Relaxed structures from a DFT study of Cr on Nb's site at the top of the slip by 1/2[1-11] on (110) in Nb (Im-3m)

They can include metastable forms and reference structures, such as a clean host or a free molecule. Learned potentials proposed many of the starting structures, and made any amorphous part.

A guest at one site (CrNb107, net moment 2 μB), relaxed in r2SCAN with the slip held:
108
Lattice="7.6295 -5.3949 0 1.9074 10.7897 0 -1.4305 0 21.1812" pbc="T T T"
Nb 5.736 -4.047 1.079
Nb 7.637 -1.361 1.079
Nb 1.9 -1.337 1.079
Nb 4.768 -1.348 1.08
Cr 0.955 1.35 1.081
Nb 6.676 1.349 1.081
Nb 3.801 1.351 1.078
Nb 2.845 4.022 1.08
Nb 5.722 4.046 1.079
Nb 8.599 4.069 1.08
Nb 1.907 6.743 1.079
Nb 4.768 6.743 1.081
Nb 3.815 -2.695 3.407
Nb 6.691 -2.708 3.395
Nb 0.004 0.007 3.404
Nb 2.845 0.012 3.396
Nb 5.721 -0.002 3.407
Nb 1.903 2.689 3.407
Nb 4.769 2.697 3.416
Nb 7.637 2.705 3.415
Nb 0.953 5.392 3.416
Nb 3.808 5.386 3.414
Nb 6.678 5.396 3.416
Nb 2.861 8.094 3.417
Nb 5.728 -4.046 5.723
Nb 7.631 -1.353 5.722
Nb 1.905 -1.345 5.724
Nb 4.768 -1.349 5.738
Nb 0.952 1.349 5.727
Nb 6.675 1.348 5.729
Nb 3.81 1.35 5.722
Nb 2.863 4.048 5.738
Nb 5.723 4.046 5.736
Nb 8.583 4.045 5.738
Nb 1.907 6.743 5.735
Nb 4.769 6.743 5.729
Nb 3.815 -2.695 8.078
Nb 6.679 -2.7 8.078
Nb 0 -0.003 8.082
Nb 2.859 0.003 8.077
Nb 5.721 -0.003 8.078
Nb 1.908 2.702 8.081
Nb 4.769 2.696 8.079
Nb 7.63 2.699 8.08
Nb 0.949 5.397 8.079
Nb 3.814 5.393 8.079
Nb 6.676 5.394 8.08
Nb 2.865 8.091 8.079
Nb 5.245 -2.696 10.583
Nb 1.431 -0.002 10.585
Nb 4.289 -0.001 10.583
Nb 7.151 0.001 10.583
Nb 0.475 2.699 10.585
Nb 3.339 2.697 10.585
Nb 6.199 2.699 10.585
Nb 2.385 5.395 10.583
Nb 5.246 5.395 10.585
Nb 8.106 5.395 10.587
Nb 1.431 8.092 10.584
Nb 4.293 8.091 10.583
Nb 3.338 -1.348 12.935
Nb 6.198 -1.348 12.931
Nb -0.477 1.349 12.935
Nb 2.382 1.35 12.931
Nb 5.243 1.347 12.934
Nb 1.43 4.048 12.932
Nb 4.292 4.046 12.932
Nb 7.154 4.044 12.934
Nb 0.477 6.742 12.931
Nb 3.34 6.745 12.934
Nb 6.201 6.743 12.933
Nb 2.384 9.44 12.932
Nb 5.247 -2.698 15.255
Nb 1.43 0 15.254
Nb 4.291 0.001 15.254
Nb 7.149 0 15.254
Nb 0.479 2.7 15.251
Nb 3.337 2.697 15.253
Nb 6.199 2.7 15.254
Nb 2.383 5.393 15.253
Nb 5.246 5.397 15.254
Nb 8.106 5.392 15.253
Nb 1.432 8.091 15.254
Nb 4.292 8.091 15.255
Nb 6.202 -1.351 17.609
Nb 3.339 -1.349 17.591
Nb -0.475 1.348 17.603
Nb 2.378 1.348 17.611
Nb 5.242 1.35 17.602
Nb 1.432 4.048 17.592
Nb 4.29 4.046 17.596
Nb 7.15 4.044 17.592
Nb 0.475 6.743 17.595
Nb 3.339 6.745 17.601
Nb 6.207 6.743 17.609
Nb 2.383 9.444 17.609
Nb 4.29 -0.002 19.944
Nb 7.152 -0.002 19.932
Nb 0.474 2.689 19.944
Nb 3.336 2.696 19.933
Nb 6.204 2.707 19.935
Nb 2.379 5.387 19.934
Nb 5.247 5.397 19.932
Nb 8.11 5.402 19.942
Nb 1.43 8.095 19.931
Nb 4.292 8.094 19.944
Nb 5.262 -2.708 19.953
Nb 1.415 0.01 19.955

A guest at one site (CrNb107, net moment 1.9 μB), relaxed in r2SCAN with the slip held:
108
Lattice="7.6295 -5.3949 0 1.9074 10.7897 0 -1.4305 0 21.1812" pbc="T T T"
Nb 5.722 -4.047 1.079
Nb 4.768 -1.351 1.08
Nb 1.912 -1.349 1.08
Nb 7.625 -1.35 1.086
Nb 0.957 1.349 1.078
Nb 3.817 1.348 1.088
Nb 6.675 1.35 1.093
Nb 2.858 4.047 1.092
Nb 8.585 4.045 1.083
Nb 5.719 4.05 1.093
Nb 1.908 6.742 1.091
Nb 4.767 6.745 1.085
Nb 3.817 -2.7 3.422
Nb 6.682 -2.703 3.433
Nb 0.004 -0.001 3.418
Nb 2.864 0.003 3.432
Nb 5.725 -0.007 3.438
Nb 1.908 2.705 3.426
Nb 4.766 2.7 3.438
Nb 7.625 2.692 3.427
Nb 0.95 5.397 3.435
Nb 3.809 5.403 3.441
Nb 6.677 5.391 3.433
Nb 2.859 8.095 3.436
Nb 0.968 1.339 5.744
Nb 8.574 4.054 5.745
Nb 5.731 -4.048 5.75
Nb 1.907 -1.351 5.751
Nb 4.782 -1.355 5.757
Nb 7.635 -1.353 5.759
Nb 3.827 1.348 5.755
Nb 6.679 1.354 5.764
Nb 2.851 4.047 5.764
Nb 5.706 4.049 5.758
Nb 4.758 6.746 5.762
Nb 1.897 6.751 5.762
Cr 0.004 -0.003 7.953
Nb 6.71 -2.783 8.097
Nb 3.818 -2.699 8.077
Nb 2.862 -0.015 8.065
Nb 5.742 -0.04 8.114
Nb 1.905 2.662 8.099
Nb 4.765 2.7 8.101
Nb 7.63 2.733 8.1
Nb 0.95 5.396 8.119
Nb 3.789 5.44 8.116
Nb 6.679 5.407 8.066
Nb 2.83 8.178 8.095
Nb 1.391 0.011 10.487
Nb 8.152 5.383 10.484
Nb 5.247 -2.681 10.561
Nb 4.258 0.014 10.578
Nb 7.138 0.016 10.612
Nb 0.468 2.739 10.601
Nb 3.334 2.705 10.599
Nb 6.204 2.693 10.598
Nb 2.393 5.375 10.613
Nb 5.279 5.385 10.575
Nb 1.438 8.045 10.601
Nb 4.289 8.078 10.56
Nb 3.329 -1.35 12.915
Nb 6.188 -1.347 12.93
Nb -0.482 1.341 12.892
Nb 2.375 1.342 12.918
Nb 5.237 1.352 12.941
Nb 1.431 4.044 12.939
Nb 4.303 4.045 12.939
Nb 7.162 4.052 12.913
Nb 0.477 6.745 12.94
Nb 3.349 6.742 12.928
Nb 6.208 6.746 12.913
Nb 2.387 9.448 12.892
Nb 5.245 -2.699 15.232
Nb 1.427 0.004 15.23
Nb 4.285 0.003 15.242
Nb 0.478 2.697 15.24
Nb 5.252 5.392 15.24
Nb 8.11 5.392 15.227
Nb 1.431 8.093 15.239
Nb 4.289 8.094 15.231
Nb 7.148 -0.001 15.255
Nb 3.341 2.697 15.257
Nb 6.199 2.698 15.255
Nb 2.387 5.394 15.255
Nb 3.335 -1.347 17.58
Nb 6.195 -1.346 17.59
Nb -0.476 1.35 17.58
Nb 5.243 1.35 17.601
Nb 2.381 1.354 17.592
Nb 1.428 4.048 17.598
Nb 4.293 4.046 17.601
Nb 7.155 4.041 17.59
Nb 0.479 6.741 17.596
Nb 3.341 6.742 17.59
Nb 6.203 6.74 17.58
Nb 2.385 9.44 17.578
Nb 5.245 -2.7 19.917
Nb 1.431 0 19.919
Nb 4.287 -0.002 19.931
Nb 7.147 0.002 19.934
Nb 0.475 2.699 19.928
Nb 3.336 2.699 19.938
Nb 6.2 2.697 19.936
Nb 2.383 5.398 19.935
Nb 5.249 5.394 19.928
Nb 8.111 5.392 19.918
Nb 1.433 8.092 19.925
Nb 4.294 8.091 19.919

A guest at one site (CrNb107, net moment 2 μB), relaxed in r2SCAN with the slip held:
108
Lattice="7.6295 -5.3949 0 1.9074 10.7897 0 -1.4305 0 21.1812" pbc="T T T"
Nb 5.728 -4.049 1.099
Nb 7.631 -1.353 1.096
Nb 1.907 -1.344 1.099
Nb 4.768 -1.35 1.079
Nb 0.956 1.349 1.09
Nb 6.673 1.348 1.088
Nb 3.809 1.351 1.097
Nb 2.862 4.05 1.079
Nb 5.72 4.046 1.084
Nb 8.582 4.043 1.079
Nb 1.907 6.744 1.082
Nb 4.77 6.745 1.088
Nb 3.815 -2.697 3.437
Nb 6.693 -2.712 3.449
Nb 0.004 0.009 3.435
Nb 2.843 0.015 3.45
Nb 5.722 -0.002 3.436
Nb 1.903 2.689 3.434
Nb 4.768 2.699 3.429
Nb 7.637 2.707 3.43
Nb 0.955 5.391 3.427
Nb 3.808 5.386 3.43
Nb 6.676 5.393 3.429
Nb 2.86 8.096 3.428
Nb 5.733 -4.048 5.743
Nb 7.639 -1.364 5.74
Nb 1.898 -1.333 5.741
Nb 4.768 -1.348 5.739
Cr 0.955 1.35 5.731
Nb 3.803 1.35 5.741
Nb 6.681 1.349 5.74
Nb 2.842 4.018 5.745
Nb 5.722 4.047 5.743
Nb 8.602 4.073 5.746
Nb 1.908 6.744 5.736
Nb 4.763 6.743 5.741
Nb 3.815 -2.686 8.067
Nb 6.699 -2.708 8.059
Nb 0.007 -0.01 8.069
Nb 2.839 0.01 8.06
Nb 5.723 -0.009 8.065
Nb 1.901 2.706 8.071
Nb 4.767 2.695 8.082
Nb 7.634 2.7 8.077
Nb 0.955 5.393 8.081
Nb 3.808 5.392 8.078
Nb 6.677 5.399 8.083
Nb 2.859 8.093 8.081
Nb 5.244 -2.696 10.574
Nb 1.43 -0.008 10.567
Nb 4.293 0.001 10.571
Nb 7.145 0.009 10.578
Nb 0.475 2.703 10.569
Nb 3.338 2.692 10.582
Nb 6.199 2.703 10.582
Nb 2.383 5.389 10.584
Nb 5.247 5.391 10.582
Nb 8.106 5.4 10.581
Nb 1.432 8.096 10.584
Nb 4.298 8.084 10.578
Nb 3.339 -1.348 12.925
Nb 6.196 -1.346 12.926
Nb 2.381 1.347 12.925
Nb 5.241 1.349 12.927
Nb -0.476 1.351 12.925
Nb 1.428 4.046 12.922
Nb 4.292 4.048 12.93
Nb 7.156 4.044 12.929
Nb 0.476 6.742 12.927
Nb 3.341 6.743 12.927
Nb 6.202 6.744 12.928
Nb 2.386 9.44 12.925
Nb 5.245 -2.697 15.246
Nb 1.431 -0.002 15.244
Nb 4.289 -0.001 15.245
Nb 7.15 0.002 15.244
Nb 0.475 2.699 15.244
Nb 3.338 2.699 15.246
Nb 6.199 2.698 15.247
Nb 2.384 5.395 15.245
Nb 5.247 5.395 15.249
Nb 8.109 5.394 15.246
Nb 1.432 8.09 15.247
Nb 4.294 8.091 15.246
Nb 3.338 -1.348 17.596
Nb 6.198 -1.348 17.589
Nb -0.477 1.348 17.594
Nb 5.242 1.348 17.594
Nb 2.382 1.351 17.59
Nb 1.429 4.049 17.59
Nb 4.291 4.047 17.593
Nb 7.155 4.043 17.593
Nb 0.477 6.743 17.591
Nb 3.341 6.745 17.596
Nb 6.201 6.742 17.593
Nb 2.386 9.439 17.592
Nb 5.248 -2.701 19.933
Nb 1.431 0.001 19.933
Nb 4.291 0 19.934
Nb 7.149 -0.001 19.93
Nb 0.477 2.701 19.927
Nb 3.336 2.698 19.93
Nb 6.198 2.697 19.931
Nb 2.383 5.396 19.93
Nb 5.247 5.396 19.932
Nb 8.107 5.391 19.929
Nb 1.431 8.093 19.933
Nb 4.294 8.092 19.936

A guest at one site (CrNb107, net moment 2 μB), relaxed in r2SCAN with the slip held:
108
Lattice="7.6295 -5.3949 0 1.9074 10.7897 0 -1.4305 0 21.1812" pbc="T T T"
Nb 5.741 -4.059 1.105
Nb 4.768 -1.352 1.095
Nb 7.63 -1.35 1.086
Nb 1.891 -1.339 1.107
Nb 0.95 1.339 1.098
Nb 3.814 1.347 1.087
Nb 6.682 1.359 1.089
Nb 2.854 4.038 1.088
Nb 5.721 4.048 1.088
Nb 8.587 4.055 1.097
Nb 1.907 6.747 1.087
Nb 4.77 6.746 1.096
Nb 3.815 -2.698 3.422
Nb 6.687 -2.715 3.421
Cr -0.001 -0.001 3.42
Nb 2.846 0.002 3.42
Nb 5.723 -0.002 3.423
Nb 1.893 2.675 3.423
Nb 4.768 2.697 3.426
Nb 7.643 2.721 3.424
Nb 0.953 5.395 3.423
Nb 3.814 5.397 3.422
Nb 6.691 5.392 3.42
Nb 2.851 8.111 3.421
Nb 5.739 -4.057 5.712
Nb 4.772 -1.353 5.723
Nb 7.632 -1.353 5.735
Nb 1.891 -1.338 5.714
Nb 0.952 1.34 5.721
Nb 3.814 1.346 5.734
Nb 6.682 1.357 5.732
Nb 2.853 4.038 5.732
Nb 5.722 4.048 5.734
Nb 8.585 4.056 5.723
Nb 1.905 6.749 5.734
Nb 4.766 6.747 5.722
Nb 3.814 -2.697 8.081
Nb 6.68 -2.702 8.069
Nb 0.001 0 8.072
Nb 2.858 -0.002 8.065
Nb 5.724 -0.004 8.076
Nb 1.912 2.695 8.085
Nb 4.77 2.697 8.08
Nb 7.625 2.701 8.084
Nb 0.954 5.395 8.082
Nb 3.814 5.399 8.075
Nb 6.679 5.397 8.064
Nb 2.854 8.095 8.068
Nb 5.246 -2.696 10.578
Nb 1.429 0.001 10.579
Nb 4.288 0.002 10.577
Nb 7.15 -0.001 10.584
Nb 0.474 2.699 10.581
Nb 3.338 2.7 10.583
Nb 6.201 2.694 10.583
Nb 2.385 5.396 10.583
Nb 5.248 5.393 10.577
Nb 8.106 5.394 10.579
Nb 1.434 8.092 10.582
Nb 4.291 8.091 10.576
Nb 3.337 -1.349 12.928
Nb 6.197 -1.348 12.929
Nb -0.479 1.349 12.929
Nb 2.384 1.348 12.928
Nb 5.245 1.349 12.93
Nb 1.431 4.045 12.931
Nb 4.292 4.047 12.93
Nb 7.154 4.046 12.93
Nb 0.478 6.742 12.932
Nb 3.34 6.744 12.928
Nb 6.199 6.744 12.929
Nb 2.385 9.441 12.928
Nb 5.244 -2.696 15.248
Nb 1.429 0.001 15.247
Nb 7.151 0 15.25
Nb 0.476 2.699 15.249
Nb 3.338 2.698 15.249
Nb 5.247 5.394 15.249
Nb 8.107 5.395 15.25
Nb 1.431 8.091 15.248
Nb 4.288 -0.001 15.25
Nb 6.201 2.696 15.251
Nb 2.386 5.395 15.252
Nb 4.292 8.092 15.251
Nb 3.337 -1.348 17.598
Nb 6.196 -1.349 17.598
Nb 2.384 1.346 17.598
Nb -0.476 1.351 17.594
Nb 5.246 1.351 17.599
Nb 1.429 4.044 17.599
Nb 4.293 4.049 17.598
Nb 7.153 4.045 17.596
Nb 0.479 6.744 17.598
Nb 3.338 6.743 17.598
Nb 6.2 6.744 17.597
Nb 2.384 9.441 17.598
Nb 5.249 -2.702 19.944
Nb 1.425 0 19.944
Nb 4.29 0 19.938
Nb 7.151 0.001 19.932
Nb 0.478 2.697 19.928
Nb 3.337 2.697 19.93
Nb 6.196 2.698 19.927
Nb 2.385 5.395 19.937
Nb 5.252 5.394 19.944
Nb 8.108 5.395 19.937
Nb 1.429 8.097 19.944
Nb 4.292 8.092 19.926

A guest at one site (CrNb107, net moment 2.1 μB), relaxed in r2SCAN with the slip held:
108
Lattice="7.6295 -5.3949 0 1.9074 10.7897 0 -1.4305 0 21.1812" pbc="T T T"
Nb 5.724 -4.043 1.064
Nb 7.629 -1.352 1.063
Nb 1.91 -1.34 1.063
Nb 4.752 -1.337 1.052
Nb 0.971 1.338 1.05
Nb 3.812 1.341 1.064
Nb 6.675 1.347 1.073
Nb 2.861 4.044 1.074
Nb 5.715 4.037 1.071
Nb 8.583 4.047 1.073
Nb 4.768 6.746 1.075
Nb 1.913 6.752 1.072
Nb 3.812 -2.694 3.406
Nb 6.676 -2.698 3.423
Nb 0.006 -0.001 3.405
Nb 2.86 0 3.412
Nb 5.716 0.001 3.405
Nb 1.909 2.694 3.405
Nb 4.77 2.698 3.422
Nb 7.63 2.697 3.419
Nb 0.952 5.394 3.413
Nb 3.815 5.395 3.418
Nb 6.677 5.395 3.413
Nb 2.86 8.093 3.421
Nb 5.722 -4.047 5.734
Nb 1.907 -1.349 5.736
Nb 4.767 -1.349 5.732
Nb 7.629 -1.349 5.733
Nb 0.954 1.349 5.732
Nb 3.815 1.349 5.736
Nb 6.675 1.347 5.734
Nb 2.86 4.047 5.733
Nb 5.722 4.045 5.733
Nb 8.583 4.047 5.735
Nb 1.908 6.745 5.734
Nb 4.771 6.745 5.734
Nb 3.815 -2.698 8.085
Nb 6.675 -2.698 8.081
Nb 0.002 0 8.085
Nb 2.86 0.002 8.082
Nb 5.721 0 8.083
Nb 1.907 2.699 8.083
Nb 4.768 2.697 8.082
Nb 7.629 2.696 8.085
Nb 0.952 5.393 8.081
Nb 3.816 5.395 8.084
Nb 6.678 5.395 8.083
Nb 2.861 8.092 8.083
Nb 5.246 -2.697 10.59
Nb 1.431 -0.002 10.588
Nb 4.29 0 10.586
Nb 7.15 0 10.588
Nb 0.477 2.698 10.586
Nb 3.338 2.698 10.588
Nb 6.199 2.699 10.586
Nb 2.383 5.395 10.587
Nb 5.247 5.396 10.589
Nb 8.108 5.395 10.588
Nb 1.431 8.093 10.588
Nb 4.292 8.09 10.588
Nb 3.337 -1.349 12.938
Nb 6.199 -1.347 12.936
Nb -0.475 1.349 12.938
Nb 2.385 1.349 12.935
Nb 5.245 1.348 12.936
Nb 1.428 4.045 12.937
Nb 4.291 4.044 12.937
Nb 7.153 4.048 12.937
Nb 0.477 6.745 12.938
Nb 3.339 6.743 12.938
Nb 6.2 6.744 12.938
Nb 2.384 9.441 12.935
Nb 5.245 -2.697 15.248
Nb 1.429 8.091 15.249
Nb 1.431 0 15.259
Nb 4.286 0.001 15.266
Nb 7.151 0 15.258
Nb 0.48 2.694 15.265
Nb 3.339 2.697 15.25
Nb 6.198 2.698 15.252
Nb 2.384 5.394 15.253
Nb 5.247 5.395 15.258
Nb 8.112 5.394 15.266
Nb 4.29 8.096 15.266
Nb 6.197 -1.352 17.607
Nb 3.32 -1.338 17.621
Nb -0.46 1.337 17.618
Nb 2.381 1.34 17.608
Nb 5.245 1.348 17.597
Nb 1.431 4.044 17.596
Nb 4.286 4.038 17.599
Nb 7.153 4.048 17.597
Nb 3.338 6.746 17.597
Nb 6.2 6.747 17.608
Nb 0.484 6.753 17.6
Nb 2.387 9.449 17.607
Nb 5.245 -2.697 19.926
Cr 1.431 0 19.926
Nb 4.28 0.002 19.926
Nb 7.153 -0.003 19.925
Nb 0.486 2.685 19.925
Nb 3.323 2.674 19.926
Nb 6.199 2.697 19.926
Nb 2.384 5.395 19.926
Nb 5.245 5.398 19.927
Nb 8.118 5.393 19.926
Nb 1.446 8.116 19.926
Nb 4.282 8.104 19.927
